{"formula": "monoclinic HfO2", "sg": "P21/c", "case": "Tc on Hf's site, net spin 1 μB at charge -2 and 0 μB at charge -3", "xc": "HSE06 hybrid DFT", "remark": "one charge is never the lowest (negative U); a lower electronic state was found; such energies were too low in their lab check", "Franck-Condon photoionization energy for electron release from charge -3 [eV]": 1.82}